Computed values

Calculations on a B atom (bonded to 4 H, and to 3 Ru of the surface) of intact adsorbed BH3 on Ru(0001), with a full layer of H in fcc hollows (coverage 0.99 per nm²) with r2SCAN+rVV10 (remark: a bond of the surface opens) yield a d_min(B–H) of 1.22 angstrom, a length of the longest boron–hydrogen bond of 1.32 angstrom, a r(B_ads–Ru_surf) of 2.29 angstrom and a vertical offset Δz from the highest non-H atom of the pre-adsorption surface of 1.8 angstrom.